Computed values

| formula | space group | functional | result |
|---|---|---|---|
| AgAuSn8 | C222 | PW91 | volume 26.9 Å³ per atom |
| Ba1 O3 Si1 | Amm2 | PBE0@PBE | computed smallest direct gap 6.011 eV |